{"compound": "D019 Fe3Ge", "method": "PET-OMATPES scaled to r2SCAN, in a cluster expansion on structures that the potential relaxed and DFT didn't", "critical temperature for disordering [K]": 1472, "temperature of complete disorder from a cluster expansion fitted to a machine-learned potential and scaled to DFT [K]": 1556, "antisite concentration at 1000 K from a DFT-scaled cluster expansion of a machine-learned potential [%]": 0.2, "DFT-scaled ordering energy (ML potential cluster expansion) [meV atom⁻¹]": 102}